DFT results

crystal; symmetry; theory; result
Sr16AlHf7O32; Pm; PBE0; "calculated density 6.33 g/cm3; decomposition energy ΔE_d (compound minus competing phases) 34 meV per atom"
Zr2MoSi2; P4/mbm; r²SCAN; "calculated density 6.49 g/cm3; decomposition energy ΔE_d (compound minus competing phases) 8 meV per atom; E_coh 6.11 eV atom⁻¹; electronic density of states at the Fermi level N(E_F) 0.31 per eV per atom"